Computed values

Compound & Space group & Case & Functional & Remark & Result \\
\hline
ZrRh3Ge2 & P63/mmc & neutral Ge-on-Rh antisite (11-fold site), 36-atom cell & mBEEF & - & electronic DOS in a window of about ±0.4 eV centered on the Fermi energy 0.396 states/eV per atom \\
Mg$_{4}$AuSn intermetallic & R-3m, No. 166 & - & DFT (PBEsol) & - & electronic DOS in a window of about ±0.4 eV centered on the Fermi energy 0.378 states/eV per atom \\
Hf3TaNi2 & Fmm2 & (110) surface, 8.8 Å film & DFT (PBEsol) & - & electronic DOS in a window of about ±0.2 eV centered on the Fermi energy 1.052 states/eV per atom \\
Ti$_{2}$CoAl intermetallic & I4/mmm, No. 139 & neutral missing Al atom, 32-atom supercell, elemental reference states & DFT (PBEsol) & - & E$_{form}$ 3.61 eV \\
TiRhCo4 & F-43m & - & optPBE-vdW & doubtful & electronic DOS in a window of about ±0.4 eV centered on the Fermi energy 1.326 states/eV per atom; spin polarisation near the Fermi level -59.96 %; maximum local spin moment 1.530 μB \\
Y$_{2}$IrNi intermetallic & P2$_{1}$/m, No. 11 & (100) face, 15.6-Å-thick slab & hybrid DFT (HSE06) & - & electronic DOS in a window of about ±0.2 eV centered on the Fermi energy 0.431 states/eV per atom \\
ZrNbRu$_{2}$ intermetallic & Fm-3m, No. 225 & - & DFT (LDA) & - & electronic DOS in a window of about ±0.4 eV centered on the Fermi energy 1.068 states/eV per atom \\
Al$_{2}$In$_{4}$NP$_{5}$ & Pm, No. 6 & Sn substitutional on P (site 4 of 5), 1 out of 10 & r2SCAN+D3(BJ)-ATM & doubtful: the moment doesn't fit the electron count, so bands are partly filled on this k-mesh & total spin magnetic moment of the cell 0.556 μB; maximum local spin moment 0.108 μB \\
Ti$_{6}$Fe$_{2}$Co$_{3}$Ir intermetallic & I4mm, No. 107 & - & DFT (r2SCAN) & doubtful: the reference from which the result counts may be unsound & formation energy referenced to the P4/mmm phases of Ti$_{3}$FeIr$_{2}$ and Ti$_{3}$FeCo$_{2}$ -29.58 meV/atom \\
Ru$_{3}$Ni intermetallic & P-6m2, No. 187 & (11-20) face, 5.3-Å-thick slab & DFT (PBEsol) & - & work function 4.53 eV \\
TaMoAs4 & P2/m & - & DFT (r2SCAN) & - & calculated E$_{gap}$ 0.00 eV \\
β-Y$_{2}$NCl$_{3}$ & - & - & DFT (PBEsol) & - & ΔH$_{f}$ -2.24 eV atom⁻¹ \\
Pb$_{3}$S$_{2}$Te & C2/c, No. 15 & (010) face, 19.5-Å-thick slab & DFT (r2SCAN) & - & average nearest-neighbor distance 2.918 angstrom; extent of the slab's atomic coordinates along the surface normal 18.23 angstrom; shortest interatomic distance 2.752 angstrom \\
FePd$_{3}$ intermetallic & I4/mmm, No. 139 & (100) face, 3.8-Å-thick slab & hybrid DFT (HSE06) & - & work function 4.48 eV \\
In$_{3}$Se$_{2}$ (indium selenide) & Fdd2, No. 43 & - & HSEsol & - & electronic DOS in a window of about ±0.2 eV centered on the Fermi energy 0.150 states/eV per atom \\
CaIrNi & C2/m & neutral Ni-on-Ir antisite, 36-atom cell & rVV10 & - & electronic DOS in a window of about ±0.4 eV centered on the Fermi energy 0.762 states/eV per atom \\
SbSeCl & R-3m & Pb substituting for Sb, 1 in 8 & rVV10 & - & substitution energy 0.00 eV \\
enargite-type Cu$_{3}$SbS$_{4}$ & - & Mg substitutional on Cu (site 1 of 2), 1 out of 12 & optPBE-vdW & - & electronic DOS in a window of about ±0.4 eV centered on the Fermi energy 0.340 states/eV per atom \\
CsK2Cu3Sb2 & R-3m & neutral K-on-Cs antisite, 32-atom cell, from the pure elements & r2SCAN-L & doubtful: it includes the strain energy of another functional's geometry & E$_{form}$ 0.16 eV \\
RuSn2 & I4/mcm & Os substituting for Ru, 1 in 8 & mBEEF & doubtful: it includes the strain energy of another functional's geometry & substitution energy 0.95 eV \\
ordered MoS$_{0.5}$SeTe$_{0.5}$ & P-6m2, No. 187 & neutral missing Mo atom (next to 3 Se and 3 Te), 36 atoms/cell & N12 & doubtful & total spin magnetic moment of the cell 0.101 μB; maximum local spin moment 0.016 μB \\
CsBC$_{4}$N$_{4}$ & I4$_{1}$/a, No. 88 & neutral N-on-B antisite, 40 atoms/cell & hybrid DFT (HSE06) & - & calculated width of the largest electronic gap close to E$_{F}$ 3.492 eV; calculated energy gap between occupied and unoccupied states 3.492 eV \\
HfCo$_{5}$ intermetallic & F-43m, No. 216 & Ni substitutional on Co (16-fold site), 1 out of 20 & SevenNet-l3i5 (machine-learned potential) & - & substitution energy -0.03 eV \\
ordered OsSbTe$_{0.75}$S$_{0.25}$ & P1, No. 1 & - & PET-MAD-S 1.6 (machine-learned potential) & - & B$_{0}$ 125 GPa \\
Sr$_{5}$O$_{4}$ (strontium oxide) & I4/m, No. 87 & - & DFT (PBEsol) & - & lowest ω$_{opt}$(Γ) (< 0 if imaginary) 100.7 1/cm \\
Cd$_{2}$ZnS$_{3}$ (cadmium zinc sulfide) & P6$_{3}$mc, No. 186 & (10-10) face, 10.4-Å-thick slab & DFT (LDA) & - & CBM depth below vacuum 4.67 eV \\
GeSc2Te4 & I-4 & - & DFT (PBEsol) & - & unit-cell edge length a 6.262 angstrom; c-axis length 12.46 angstrom; ρ 4.574 g/cc; average nearest-neighbor distance 2.782 angstrom; average nearest-neighbor distance around Sc (CN = 4) 2.778 angstrom \\
α-HGaO2 & Pnma & (010) surface, 4.5 Å film & DFT (PBEsol) & - & specific surface energy 1.23 J m⁻² \\
Sc4GaN5 & Immm & (010) surface, 8.9 Å film & DFT (PBEsol) & - & CBM depth below vacuum 3.42 eV \\
SrO2 & C2/c & (010) surface, 7.6 Å film & mBEEF & - & CBM depth below vacuum 1.40 eV \\
CaCsHCl$_{2}$ & P4/mmm, No. 123 & - & PET-MAD-S 1.6 (machine-learned potential) & - & shear modulus (VRH average) 15.81 GPa; modulus of elasticity (Hill average) 39.59 GPa; elastic stiffness constant C$_{11}$ 62.56 GPa; elastic stiffness constant C$_{12}$ 9.41 GPa; elastic stiffness constant C$_{13}$ 13.79 GPa; elastic stiffness constant C$_{33}$ 42.48 GPa \\
Zr$_{6}$ZnSb$_{2}$ (zirconium zinc antimonide) & P-62m, No. 189 & - & DFT (PBEsol) & - & electronic DOS in a window of about ±0.4 eV centered on the Fermi energy 0.755 states/eV per atom \\